MS2 predicts that rhombohedral CaCu4P2 (R-3m, rhombohedral) has a DOS within ~0.2 eV of E_F of 0.203 states/eV per atom.

r2SCAN meta-GGA gives monoclinic CaSeO3 (P2_1/c, monoclinic) (+1.5% (010) biaxial strain) a ΔE vs. the undeformed cell of 1.935 meV atom⁻¹ and a mean biaxial stress (tension positive) of 1.720 GPa.

r2SCANh predicts that tetragonal ordered Hf0.5Zr0.25Ti0.25O2 (P-42m, tetragonal) (-0.5% (001) biaxial strain) has a calculated band gap of 4.79 eV.

PET-OMAD-S (machine-learned potential) gives hexagonal ZrAgAl (P-62m, hexagonal) a heat of formation of -0.28 eV/atom.

HSE06+D3 gives CO2-III (Cmce) (at 4 GPa) a calculated minimum vertical band gap of 9.417 eV and a hole effective mass (harmonic mean over directions) of 2.174 m0.

DFT (PBEsol) gives rhombohedral PbTaNbV2O11 (R3m, rhombohedral) an effective mass of electrons of 0.87 m0.

r2SCAN meta-GGA gives rhombohedral Mg4Ge3Se5Te2 (R3m, rhombohedral) (-3% (0001) biaxial strain) a mean atomic volume of 21.9 Å³/atom.

PET-OMat-S (machine-learned potential) gives CsNaInBi (R3m) a second-order elastic constant C44 of 5.34 GPa, a Poisson's ratio from the Hill-averaged bulk and shear moduli of 0.303, a polycrystalline longitudinal sound velocity of 1.946 km/s, an aggregate shear-wave velocity V_S of 1.034 km/s and a Debye temperature (elastic) of 97.49 K.

TM predicts that rhombohedral MgCd6S7 (R3m, rhombohedral) (remark: doubtful: it includes the strain energy of another functional's geometry) has a heat of formation of -0.73 eV/atom.

DFT-LDA gives orthorhombic TaNbFe (Fmmm, orthorhombic) (remark: doubtful: it includes the strain energy of another functional's geometry) a heat of formation of -0.13 eV/atom.

HSE06 hybrid DFT predicts that tetragonal Hf4Pd2AgAu5 (I4mm, tetragonal) (I4mm chemical order, 10% hetero-pairs) (remark: doubtful: it includes the strain energy of another functional's geometry) has an E − E(I4mm order, 40% unlike pairs) of 6.699 meV atom⁻¹.

HSE12s gives monoclinic KGaSiS4 (C2, monoclinic) a calculated band gap of 4.21 eV.

rVV10 predicts that monoclinic C2H4N2S2 (P2_1/c, monoclinic) (at p = 1 GPa) has a frequency of the lowest Γ-point optical mode (negative values denote imaginary frequencies) of 68.93 cm⁻¹.

rMS-RPBEl gives hexagonal UPt4B (P6/mmm, hexagonal) (+1% (11-20) biaxial strain) (remark: doubtful: the cells may be in different spin or electronic states, so their differences needn't come from the stated change) a DOS within ~0.4 eV of E_F of 0.920 states/eV per atom, a spin polarization near E_F of 64.01 % and a largest on-site spin moment of 2.199 Bohr magnetons.

vdW-DF-cx gives cubic RbVBr6 (F-43m, cubic) (under uniaxial strain of +3% in the [001] direction) a mean atomic volume of 31.7 Å³/atom.

DFT-LDA predicts that orthorhombic UFeS3 (Cmcm, orthorhombic) (under uniaxial strain of +2.4% in the [001] direction) has a DOS within ~0.2 eV of E_F of 1.425 states/eV per atom, a spin polarization near E_F of 86.18 %, a largest on-site spin moment of 1.582 Bohr magnetons, a ΔE vs. the undeformed cell of 3.521 meV atom⁻¹ and an axial stress under uniaxial loading (tensile positive) of 2.913 GPa.